DFT results

surface reaction Mo(N(CH3)2)2(ads) → Mo(N(CH3)2)(ads) + N(CH3)2(ads) on Mo(110) by harmonic transition-state theory on rev-vdW-DF2 (remark: this method missed its lab check on barriers) -> log10 of the forward rate constant in s⁻¹ (200 °C) 3.0, log10 of the forward rate constant in s⁻¹ (300 °C) 4.8, log10 of the forward rate constant in s⁻¹ (400 °C) 6.0, log10 of the backward rate constant in s⁻¹ (300 °C, per site at unit coverages) 9.3
BOC(CH3)(CHC(CH3)(O))* → acac* + B* on the Cu(111) surface, acac: acetylacetonate by harmonic transition-state theory on rev-vdW-DF2 (remark: this method missed its lab check on barriers) -> log10 of the forward rate constant in s⁻¹ (200 °C) -9.2, log10 of the forward rate constant in s⁻¹ (300 °C) -5.4, log10 of the forward rate constant in s⁻¹ (400 °C) -2.7, log10 of the backward rate constant in s⁻¹ (300 °C, per site at unit coverages) 9.9
SiHCl3* dissociation to SiCl3* + H* on Si-terminated IrSi(011) (cell axes ordered b < a < c) by harmonic transition-state theory on r2SCAN+rVV10//rev-vdW-DF2 (remark: the same calculation in rev-vdW-DF2 missed its lab check on barriers) -> log10 of the forward rate constant in s⁻¹ (200 °C) 11.9, log10 of the forward rate constant in s⁻¹ (300 °C) 11.9, log10 of the forward rate constant in s⁻¹ (400 °C) 11.9, log10 of the backward rate constant in s⁻¹ (300 °C, per site at unit coverages) -2.2, log10 of the reaction probability per collision from the gas (300 °C) -0.1
elementary step SiClCH3* → SiCH3* + Cl* over the silicon-terminated (021) facet of C49-phase TiSi2 (axis convention a < c < b) by harmonic transition-state theory on RPBE//rev-vdW-DF2 -> log10 of the forward rate constant in s⁻¹ (200 °C) 9.6, log10 of the forward rate constant in s⁻¹ (300 °C) 10.1, log10 of the forward rate constant in s⁻¹ (400 °C) 10.5, log10 of the backward rate constant in s⁻¹ (300 °C, per site at unit coverages) 5.8
reaction Rh(cyclo[CCH2CH2CHCHCH2CH2CH])(acac)* → Rh(acac)* + cyclo[CCH2CH2CHCHCH2CH2CH]* on Rh(211), acac: acetylacetonate by harmonic transition-state theory on rev-vdW-DF2 (remark: this method missed its lab check on barriers; the barrier may be far too high, as the path may not begin at the reactant's lowest pose; DFT didn't follow the whole path) -> log10 of the forward rate constant in s⁻¹ (200 °C) 4.9, log10 of the forward rate constant in s⁻¹ (300 °C) 6.6, log10 of the forward rate constant in s⁻¹ (400 °C) 7.8, log10 of the backward rate constant in s⁻¹ (300 °C, per site at unit coverages) 3.5
surface reaction CH2C(O)CHCCHC_ads → CHC(O)CHCCHC_ads + H_ads on single-crystal Ru(0001) by harmonic transition-state theory on RPBE//rev-vdW-DF2 -> log10 of the forward rate constant in s⁻¹ (200 °C) 4.9, log10 of the forward rate constant in s⁻¹ (300 °C) 6.3, log10 of the forward rate constant in s⁻¹ (400 °C) 7.4, log10 of the backward rate constant in s⁻¹ (300 °C, per site at unit coverages) 8.3
CH2OH* → HCHO* + H* on the Al-terminated θ-CuAl2(001) surface by harmonic transition-state theory on rev-vdW-DF2 (remark: this method missed its lab check on barriers) -> log10 of the forward rate constant in s⁻¹ (200 °C) 9.3, log10 of the forward rate constant in s⁻¹ (300 °C) 9.9, log10 of the forward rate constant in s⁻¹ (400 °C) 10.3, log10 of the backward rate constant in s⁻¹ (300 °C, per site at unit coverages) -0.1
reaction MoI4* + SiI3* → MoI3* + SiI4* on the Si-terminated Mo5Si3(110) surface by harmonic transition-state theory on rev-vdW-DF2 (remark: this method missed its lab check on barriers; close to its periodic image, so may depend on the cell's size; the saddle is only one stage's, and another may be higher; DFT didn't follow the whole path) -> log10 of the forward rate constant in s⁻¹ (200 °C, per site at unit coverages) -7.2, log10 of the forward rate constant in s⁻¹ (300 °C, per site at unit coverages) -3.7, log10 of the forward rate constant in s⁻¹ (400 °C, per site at unit coverages) -1.2, log10 of the backward rate constant in s⁻¹ (300 °C, per site at unit coverages) -21.5
the reaction Si2H6* → 2 SiH3* on Si-terminated PtSi(011) (axes b < a < c) by harmonic transition-state theory on optB88-vdW//rev-vdW-DF2 (remark: the same calculation in rev-vdW-DF2 missed its lab check on barriers) -> log10 of the forward rate constant in s⁻¹ (200 °C) 5.4, log10 of the forward rate constant in s⁻¹ (300 °C) 6.5, log10 of the forward rate constant in s⁻¹ (400 °C) 7.4, log10 of the backward rate constant in s⁻¹ (300 °C, per site at unit coverages) -5.8, log10 of the reaction probability per collision from the gas (300 °C) -4.7
I loss from adsorbed Mo(NH2)I2 to give Mo(NH2)I* and I* on β-Mo2N(001) with Mo/N termination by harmonic transition-state theory on RPBE//rev-vdW-DF2 (remark: the program warned about an electronic state) -> log10 of the forward rate constant in s⁻¹ (200 °C) 11.3, log10 of the forward rate constant in s⁻¹ (300 °C) 11.5, log10 of the forward rate constant in s⁻¹ (400 °C) 11.6, log10 of the backward rate constant in s⁻¹ (300 °C, per site at unit coverages) 6.1
reaction H2* → 2 H* on Al-terminated RuAl(100) precovered with 7.4 Al per nm², 1.07 nm² cell by harmonic transition-state theory on rev-vdW-DF2 (remark: this method missed its lab check on clean surfaces' barriers; a stray imaginary mode, so a lower structure may lie near) -> log10 of the forward rate constant in s⁻¹ (200 °C) 2.8, log10 of the forward rate constant in s⁻¹ (300 °C) 4.0, log10 of the forward rate constant in s⁻¹ (400 °C) 4.8
NH2(ads) → NH(ads) + H(ads) on Al3Sc(111) with mixed Al/Sc termination by harmonic transition-state theory on r2SCAN+rVV10//rev-vdW-DF2 (remark: the same calculation in rev-vdW-DF2 missed its lab check on barriers) -> log10 of the forward rate constant in s⁻¹ (200 °C) 3.9, log10 of the forward rate constant in s⁻¹ (300 °C) 5.5, log10 of the forward rate constant in s⁻¹ (400 °C) 6.7, log10 of the backward rate constant in s⁻¹ (300 °C, per site at unit coverages) -1.1
Al(C2H5)Cl(ads) → Al(C2H5)(ads) + Cl(ads) on CoAl(110) with mixed Al/Co termination by harmonic transition-state theory on RPBE//rev-vdW-DF2 -> log10 of the forward rate constant in s⁻¹ (200 °C) 10.7, log10 of the forward rate constant in s⁻¹ (300 °C) 10.9, log10 of the forward rate constant in s⁻¹ (400 °C) 11.1, log10 of the backward rate constant in s⁻¹ (300 °C, per site at unit coverages) 9.6
CH2C(O)CHCCH(ads) → CH2CCHCCH(ads) + O(ads) on IrAl(110) with mixed Al/Ir termination by harmonic transition-state theory on rev-vdW-DF2 (remark: this method missed its lab check on barriers) -> log10 of the forward rate constant in s⁻¹ (200 °C) -0.9, log10 of the forward rate constant in s⁻¹ (300 °C) 1.6, log10 of the forward rate constant in s⁻¹ (400 °C) 3.3, log10 of the backward rate constant in s⁻¹ (300 °C, per site at unit coverages) 3.6
reaction Al(CH3)3* → Al(CH3)2* + CH3* on Al/Ni-terminated NiAl(110) precovered with 1.2 iPr-amd per nm², 1.64 nm² cell, iPr-amd: N,N'-diisopropylacetamidinate by harmonic transition-state theory on r2SCAN+rVV10//rev-vdW-DF2 (remark: the same calculation in rev-vdW-DF2 missed its lab check on clean surfaces' barriers; the saddle has no imaginary mode on a rigid slab; may be too fast, as any rise to the separated fragments isn't counted) -> log10 of the forward rate constant in s⁻¹ (200 °C) 13.0, log10 of the forward rate constant in s⁻¹ (300 °C) 13.0, log10 of the forward rate constant in s⁻¹ (400 °C) 13.0, log10 of the reaction probability per collision from the gas (300 °C, if the layer doesn't block it) -0.1
the reaction W((CH3)3CN)2* → W((CH3)3CN)* + (CH3)3CN* on Si-terminated tetragonal WSi2(112) by harmonic transition-state theory on optB88-vdW//rev-vdW-DF2 (remark: the same calculation in rev-vdW-DF2 missed its lab check on barriers; a much lower path may exist) -> log10 of the forward rate constant in s⁻¹ (200 °C) -5.3, log10 of the forward rate constant in s⁻¹ (300 °C) -2.1, log10 of the forward rate constant in s⁻¹ (400 °C) 0.2, log10 of the backward rate constant in s⁻¹ (300 °C, per site at unit coverages) -1.5
CCH2CH2CCCH2CHC(ads) → CCH2CH2C(ads) + CCH2CHC(ads) on Ir(211) by harmonic transition-state theory on rev-vdW-DF2 (remark: this method missed its lab check on barriers) -> log10 of the forward rate constant in s⁻¹ (200 °C) -1.0, log10 of the forward rate constant in s⁻¹ (300 °C) 1.4, log10 of the forward rate constant in s⁻¹ (400 °C) 3.2, log10 of the backward rate constant in s⁻¹ (300 °C, per site at unit coverages) -1.7
the reaction cyclo[CH2CH2CH2CH2CH2]* → cyclo[CH2CH2CH2CH2CH]* + H* on N-terminated ε-TaN(10-11) by harmonic transition-state theory on optB88-vdW//rev-vdW-DF2 (remark: the same calculation in rev-vdW-DF2 missed its lab check on barriers) -> log10 of the forward rate constant in s⁻¹ (200 °C) 9.4, log10 of the forward rate constant in s⁻¹ (300 °C) 9.8, log10 of the forward rate constant in s⁻¹ (400 °C) 10.2, log10 of the backward rate constant in s⁻¹ (300 °C, per site at unit coverages) 1.5, log10 of the reaction probability per collision from the gas (300 °C) -0.1
the reaction HfCl4* + H* → HfCl3* + HCl* on Si-terminated HfSi(210) (axes b < c < a) by harmonic transition-state theory on optB88-vdW//rev-vdW-DF2 (remark: the same calculation in rev-vdW-DF2 missed its lab check on barriers; a reactant or product has no intact minimum) -> log10 of the forward rate constant in s⁻¹ (200 °C, per site at unit coverages) -8.5, log10 of the forward rate constant in s⁻¹ (300 °C, per site at unit coverages) -4.5, log10 of the forward rate constant in s⁻¹ (400 °C, per site at unit coverages) -1.7
SiBr(ads) + H(ads) → HBr(ads) + Si(ads) on Si-terminated tetragonal MoSi2(112) by harmonic transition-state theory on RPBE//rev-vdW-DF2 (remark: the surface itself rearranges) -> log10 of the forward rate constant in s⁻¹ (200 °C, per site at unit coverages) 0.3, log10 of the forward rate constant in s⁻¹ (300 °C, per site at unit coverages) 2.6, log10 of the forward rate constant in s⁻¹ (400 °C, per site at unit coverages) 4.1
the reaction C2H5* + O* → CH3CH* + OH* on Pt(111) by harmonic transition-state theory on optB88-vdW//rev-vdW-DF2 (remark: the same calculation in rev-vdW-DF2 missed its lab check on barriers) -> log10 of the forward rate constant in s⁻¹ (200 °C, per site at unit coverages) -0.4, log10 of the forward rate constant in s⁻¹ (300 °C, per site at unit coverages) 1.9, log10 of the forward rate constant in s⁻¹ (400 °C, per site at unit coverages) 3.5, log10 of the backward rate constant in s⁻¹ (300 °C, per site at unit coverages) 2.9
AlH(CH3)F(ads) → AlH(CH3)(ads) + F(ads) on RhAl(110) with mixed Al/Rh termination by harmonic transition-state theory on optB88-vdW//rev-vdW-DF2 (remark: the same calculation in rev-vdW-DF2 missed its lab check on barriers; the saddle has no imaginary mode on a rigid slab) -> log10 of the forward rate constant in s⁻¹ (200 °C) 2.6, log10 of the forward rate constant in s⁻¹ (300 °C) 4.4, log10 of the forward rate constant in s⁻¹ (400 °C) 5.7, log10 of the reaction probability per collision from the gas (300 °C) 0.0
surface reaction CNH2_ads → CNH_ads + H_ads on single-crystal Co(0001) by harmonic transition-state theory on r2SCAN+rVV10//rev-vdW-DF2 (remark: the same calculation in rev-vdW-DF2 missed its lab check on barriers) -> log10 of the forward rate constant in s⁻¹ (200 °C) 1.4, log10 of the forward rate constant in s⁻¹ (300 °C) 3.3, log10 of the forward rate constant in s⁻¹ (400 °C) 4.6, log10 of the backward rate constant in s⁻¹ (300 °C, per site at unit coverages) 2.3
the reaction TiNI* → TiI* + N* on N/Ti-terminated TiN(100) by harmonic transition-state theory on rev-vdW-DF2 (remark: this method missed its lab check on barriers) -> log10 of the forward rate constant in s⁻¹ (200 °C) -20.7, log10 of the forward rate constant in s⁻¹ (300 °C) -14.9, log10 of the forward rate constant in s⁻¹ (400 °C) -10.9, log10 of the backward rate constant in s⁻¹ (300 °C, per site at unit coverages) 11.0
decomposition of Mo(N(CH3)2)4* to Mo(N(CH3)2)3* and N(CH3)2* on the silicon-terminated (110) surface of Mo3Si by harmonic transition-state theory on r2SCAN+rVV10//rev-vdW-DF2 (remark: the same calculation in rev-vdW-DF2 missed its lab check on barriers; an adsorbed state has a lower form, perhaps behind a barrier; no saddle was found on the path) -> log10 of the forward rate constant in s⁻¹ (200 °C) 10.8, log10 of the forward rate constant in s⁻¹ (300 °C) 11.2, log10 of the forward rate constant in s⁻¹ (400 °C) 11.6
cleavage of Rh(CH2CHCH2)(CH2CCH2)* into Rh(CH2CHCH2)* and CH2CCH2* on MnP-type RhSi(011) terminated by Si (axis convention b < a < c) by harmonic transition-state theory on RPBE//rev-vdW-DF2 -> log10 of the forward rate constant in s⁻¹ (200 °C) 4.6, log10 of the forward rate constant in s⁻¹ (300 °C) 6.1, log10 of the forward rate constant in s⁻¹ (400 °C) 7.2, log10 of the backward rate constant in s⁻¹ (300 °C, per site at unit coverages) 4.9